Computed values

LaYCu2 (space group Fm-3m), (110) surface, 12.4 Å film
functional: r2SCAN
density of states within about 0.2 eV of the Fermi level: 0.818 states/eV per atom

TaNiGa (space group P-6m2)
functional: PBEsol+DMFT
largest lasting moment of a d shell in the paramagnet: 0.109 μB
largest instantaneous moment of a d shell: 1.044 μB
mass enhancement of the quasiparticles: 1.194

GaMn4Hf (space group No. 216)
functional: r2SCAN
remark: doubtful: the cells may be in different spin or electronic states, so their differences needn't come from the stated change
lattice constant a: 6.798 Å

SrGeF6(11-20) (space group No. 166), 7.1 Å film
functional: optB88-vdW
surface energy: 0.43 J/m2

Sn3La4Sr2O2(101) (space group No. 139), 14.5 Å film
functional: r2SCAN
mean distance to the nearest neighbour: 2.734 Å
distance between the film's outermost nuclei: 13.62 Å
shortest distance between two atoms: 2.445 Å

ZrTiCN (space group No. 160)
functional: WC
density of states within about 0.4 eV of the Fermi level: 0.300 states/eV per atom

Cu3Ag(001) (space group No. 74), 7.4 Å film
functional: PBEsol
surface energy: 1.27 J/m2

Fe3Ti2Sb2(11-20) (space group No. 160), 10.4 Å film
functional: HSE06
electron affinity: 3.76 eV

MnAg3P2O8 (space group No. 2), neutral O_i defect, 42-atom cell
functional: r²SCAN+rVV10
remark: doubtful: the run may have ended in a false, metastable or unconverged electronic or spin state
net spin moment of the cell: 14 μB

Ga6PAs5 (space group No. 25), Al_Ga defect (site 3 of 4), 1 in 12
functional: r2SCAN
lattice constant a: 3.982 Å
lattice constant b: 11.96 Å
lattice constant c: 5.625 Å
mean distance from the doped site to its 4 nearest neighbours: 2.449 Å
change in volume per atom: 0.070 %

ThCaI6 (space group No. 12), ultrathin sheet, 1 layer
functional: HSE06+D3(BJ)
ionization potential: 7.06 eV

ScAuOSe (space group P21), neutral Sc vacancy (site 2 of 2), 32-atom cell
functional: r2SCAN
remark: doubtful
net spin moment of the cell: 0.333 μB
largest spin moment on one atom: 0.078 μB